First-principles data

Crystal & Space group & System & Functional & Result \\
\hline
C1 N1 Nb1 V1 & C2/m, no. 12 & - & GGA-PBEsol & E_form -0.90 eV/atom \\
Bi1 O6 Sr2 Ta1 & Fm-3m, no. 225 & at the lattice parameters of Ba2BiTaO6 & r²SCAN & m_h* (harmonic average over directions) 0.355 m_e \\